Computed values

At the PBE0-D3(BJ)//ωB97X-D3(BJ) level, the gas-phase dissociation SiMeF3 → SiMeF2 + F (remark: not checked against measurements) shows a D_0 of 6.78 eV. According to ωB97M-V//ωB97X-D3(BJ), the reaction TiO(g) → Ti(g) + O(g) (remark: not checked against measurements; a ground state's spin is unsure) has a D_0 of 6.50 eV. At the r2SCAN-D4//ωB97X-D3(BJ) level, the gas-phase dissociation WO2Br → WOBr + O (remark: not checked against measurements) shows a D_0 of 7.32 eV. At the CCSD(T)//ωB97X-D3(BJ) level, the gas-phase dissociation Mg(NH2)(OiPr) → Mg(NH2) + OiPr (remark: not checked against measurements) shows a D_0 of 4.31 eV. At the PBE0-D3(BJ)//ωB97X-D3(BJ) level, the unimolecular decomposition of AsO2Cl(g) to AsOCl(g) and O(g) (remark: not checked against measurements) shows a D_0 of 2.75 eV. According to B2GP-PLYP-D3(BJ)//ωB97X-D3(BJ), the gas-phase dissociation TiCpCl2 → TiCpCl + Cl (remark: not checked against measurements) has a D_0 of 4.49 eV. According to r2SCAN-D4//ωB97X-D3(BJ), the unimolecular decomposition of OsOCl4(g) to OsCl4(g) and O(g) (remark: not checked against measurements; a ground state's spin is unsure) has a D_0 of 4.90 eV. According to B2GP-PLYP-D3(BJ)//ωB97X-D3(BJ), the gas-phase dissociation Zr(MeCp) → Zr + MeCp (remark: not checked against measurements; a ground state's spin is unsure; an electronic state is unsure; an atom's spin-orbit lowering may be too small) has a D_0 of 3.90 eV.